Computed values

According to PBEsol ΔSCF on HSE06 geometries, a C atom (bonded to 1 C at 1.47 Å and 3 Si at 1.79 to 1.82 Å; bonded to the added C; 7.3 Å into the 4H-SiC from the interface) at interstitial C (charge -2; 6.5 Å into the 4H-SiC from the interface) in a stack of heterostructure of SiO2 on 4H-SiC with (11-20) substrate orientation (remark: atoms' shifts narrowly missed their lab check; one small model of the interface) has a core-level C 1s binding-energy shift (relative to the same atom without the defect) of -1.58 eV, an initial-state part of the C 1s shift (relative to the same atom without the defect) of -1.58 eV and a final-state (screening) part of the C 1s shift (relative to the same atom without the defect) of 0.00 eV. At the r²SCAN level, interstitial O in amorphous InGaZnO4 (charge 0, as a peroxide ion, with O bonded to Ga at 1.95 Å, In at 2.29 Å, and O bonded to Ga at 1.90 Å, Zn at 1.97 Å) (remark: a learned potential made the glass) shows a O-O bond length of 1.473 Å, a highest harmonic wavenumber of the defect's atoms, with the host held of 864 cm-1 and a mean Bader charge of that O of -0.71 e. According to rev-vdW-DF2, Ti(N(CH3)2)2Cp adsorbed on Si-terminated TiSi(210) (axes b < c < a) has a shortest bond from adsorbate Ti to surface Si of 2.66 Å, a shortest bond from adsorbate Ti to surface Ti of 3.22 Å, a shortest bond from adsorbate N to surface Ti of 2.13 Å, a longest Ti-N bond length within the adsorbate of 2.25 Å, a longest C-N bond length within the adsorbate of 1.49 Å and a longest Ti-C bond length within the adsorbate of 2.42 Å. At the B3LYP-D4/C-PCM with no outer waters level, [Al(H2PO2)(H2O)5]2+ in water (octahedral, singlet, ligand bound by 1 O; ligand, in any protonation state: hypophosphite) shows a O-H bond length of the most positive H of 0.972 Å, a zero-point energy of 407.9 kJ/mol and a coordination number of Al of 6. At the LDA level, Mg-doped wurtzite ZnO with Mg on 66.7% of cation sites (zero external stress, single Mg32Zn16O48 SQS cell, concerted ferroelectric switching via layered hexagonal geometry) shows a spontaneous polarization (half the charge switched along c) of 79.9 μC/cm². According to transition-state theory on r2SCAN+rVV10, the reaction [C2H5O]* + Ru(tmm)(CO)3 → [C2H5O]Ru(tmm)(CO)2* + CO (Ru(tmm)(CO)3 = tricarbonyl(trimethylenemethane)ruthenium) at a full inhibitor layer of ethanol (bound by EtOH + OH* → C2H5O* + H2O; 4.7 per nm²) on non-crystalline Ta2O5 with 4.7 surface OH groups per square nanometer (lateral cell area 1.27 nm², under 10 Pa of gas) (remark: not checked against measurements; from a constrained structure, not a true saddle; one patch of a glass that a learned potential made; the slab has a lower form; the true top may be higher; with estimated vibrations) has a log10 of the net rate per site in s⁻¹, ignoring competing reactions (150 °C) of -20.3, a log10 of the net rate per site in s⁻¹, ignoring competing reactions (250 °C) of -16.6 and a log10 of the net rate per site in s⁻¹, ignoring competing reactions (350 °C) of -14.1. According to B2GP-PLYP-D3(BJ)//ωB97X-D3(BJ), the gas-phase dissociative ionization e⁻ + Hf(MeCp)2Me → Hf(MeCp)2⁺ + CH3 + 2 e⁻ (remark: not checked against measurements) has a thermochemical threshold energy at 0 K of 8.39 eV. According to a mean-field microkinetic model on optB88-vdW//rev-vdW-DF2 (worse than guessing on published processes), the thermal ALD cycle Ru(tmm)(CO)3 / purge / H2O / purge for Ru on Ru(10-11) (doses: 10 Pa for 2 s then 100 Pa for 10 s, with 5 s purges, tmm: trimethylenemethane) (remark: this model missed its lab check; the model has no sink for the precursor's carbon, so any that stays limits growth; no growth of Ru, with solid C favoured; that may be false, as this functional puts deposition too far uphill) has a net Ru growth per cycle (100 °C) of 0.00 atoms/nm². According to optB88-vdW//rev-vdW-DF2, the reaction W(CH3NCH2)* → W* + CH3NCH2* on Si-terminated tetragonal WSi2(112) (remark: the same calculation in rev-vdW-DF2 missed its lab check; an earlier saddle may be higher) has an activation barrier from the adsorbed reactant of 1.47 eV. According to B2GP-PLYP-D3(BJ)//ωB97X-D3(BJ), gaseous Te(SH)⁺ (triplet, cation of: (sulfanyl)tellurium) (remark: the singlet is spin-contaminated, so the true gap may differ much; a ground state's spin is unsure) has an electronic energy of the singlet relative to the triplet of 0.16 eV. According to r2SCAN+rVV10, polar orthorhombic (Pca21) HfO2 with Al on 6.25% of the cation sites and Ta on 6.25% of the cation sites (stress-free, one quasi-random Hf28Al2Ta2O64 cell, single domain, axis 1 the long one and 3 along the polarization as counted from fluorite) has a clamped-ion piezoelectric constant e33 of 0.59 C/m², an internal-strain part of the piezoelectric constant e33 of -2.16 C/m² and a clamped-ion elastic constant C33 of 464 GPa. At the r2SCAN+rVV10 level, the reaction 1/2 F2(g) → F(surface) on Mo(100) + 30.3 F/nm² (adsorbed on the bare surface) (0.79 nm² surface cell) (remark: this method missed its lab check; a rebuilt layer, which a real surface needn't reach; its electronic state is in doubt; r2SCAN+rVV10's magnetism here may be an artefact) shows a mean reaction energy (from zero up to this coverage) of -3.76 eV and a mean reaction energy (from 20.2 per nm² up to this coverage) of -3.37 eV.